First-principles data

Compound	Space group	System	Method	Result
monoclinic hafnia	P2_1/c	lanthanum atom occupying a hafnium lattice site neighboring a niobium atom occupying a hafnium lattice site (LaHf–NbHf), charge +1, spin 1/2, about C1 symmetry, nucleus: O with 2 Hf at 2.04 to 2.09 Å, 1 O at 2.09 Å and 1 La at 2.35 Å, 2.09 Å from the atom with the most spin	DD-PBE0 on HSE06 geometries	isotropic ¹⁷O hyperfine coupling a -54.5 MHz; axial ¹⁷O hyperfine coupling b (A∥ = a + 2b) -77.2 MHz; quadrupole coupling eQVzz/h of ¹⁷O -7.61 MHz; net spin on the atom (in its Voronoi cell) 0.464 electrons
baddeleyite (zirconium dioxide)	-	vanadium atom occupying a zirconium lattice site, charge -2, spin 3/2, about C1 symmetry, nucleus: O with 2 Zr at 2.00 to 2.03 Å and 1 V at 2.09 Å, 2.09 Å from the atom with the most spin	DFT-HSE06	isotropic ¹⁷O hyperfine coupling a 1.70 MHz; axial ¹⁷O hyperfine coupling b (A∥ = a + 2b) 0.50 MHz; quadrupole coupling eQVzz/h of ¹⁷O -0.56 MHz; field-gradient asymmetry η 0.21; net spin on the atom (in its Voronoi cell) 0.032 electrons; net s spin on the atom (in its PAW sphere) -0.001 electrons
corundum (aluminum oxide)	-	yttrium atom occupying an aluminum lattice site neighboring an oxygen interstitial (Y_Al–O_i), charge +2, spin 1, about C1 symmetry, nucleus: O with 1 O at 1.38 Å and 3 Al at 1.88 to 2.04 Å, 5.26 Å from the atom with the most spin	PBEsol on HSE06 geometries	isotropic ¹⁷O hyperfine coupling a -2.17 MHz; axial ¹⁷O hyperfine coupling b (A∥ = a + 2b) -7.15 MHz; quadrupole coupling eQVzz/h of ¹⁷O -15.2 MHz; net spin on the atom (in its Voronoi cell) 0.075 electrons